Computed values

Sr2Pt4ZnIn3 (space group P-4m2) by DFT (r2SCAN) -> imaginary part of the dielectric constant due to interband transitions at 3 eV 8.0, imaginary part of the dielectric constant due to interband transitions at 5 eV 4.5
La4Rh3 (space group I-43d) by DFT (r2SCAN) -> imaginary part of the dielectric constant due to interband transitions at 0.5 eV 66, imaginary part of the dielectric constant due to interband transitions at 0.75 eV 39, imaginary part of the dielectric constant due to interband transitions at 1 eV 35, imaginary part of the dielectric constant due to interband transitions at 1.25 eV 31, imaginary part of the dielectric constant due to interband transitions at 1.5 eV 26, imaginary part of the dielectric constant due to interband transitions at 2 eV 23